First-principles data

Task: estimate the r²SCAN+rVV10 result for a surface Ti atom (bonded to 5 N, and to O of the adsorbate; level with the adsorbate-free surface's top heavy atom) beside intact adsorbed N2O on pristine TiN (100) facet (coverage 0.86 per nm²) (remark: at best metastable, as a reacted form is lower).
Answer: length of the shortest titanium–nitrogen bond 2.08 Å, max. Ti-N bond distance 2.20 Å and Ti–O bond length to the adsorbate 2.14 Å